DFT results

* substitutional Sn at the Si site 0.3 Å below the Ni/Si-terminated NiSi(111) surface, unit cell with b < a < c: BEEF-vdW on rescaled rev-vdW-DF2 geometries (remark: the same calculation in rev-vdW-DF2 missed its lab check on pure metals) substitution energy (Sn taken from solid α-Sn, Si returned to solid Si) -0.26 eV, segregation energy (from the like site 4.9 Å deep, negative if this site is favored) -1.50 eV